DFT results

Ag3NbS2TeSe (space group Cm) | DFT (PBEsol) | bulk modulus 28 GPa